Computed values

Crystal & Symmetry & Case & Functional & Surface formation energy [J m⁻²] \\
\hline
AlNb$_2$O$_6$ & P4$_2$/mnm & (110) surface plane & DFT (r2SCAN) & 0.7 \\